Computed values

TiTaSTe3 (space group P3m1) / MS-PBEl (remark: doubtful: it includes the strain energy of another functional's geometry) / formation energy -0.64 eV per atom
Ti4CoGa3 (space group P4/mmm) / LDA (remark: doubtful: it includes the strain energy of another functional's geometry) / formation energy -0.50 eV per atom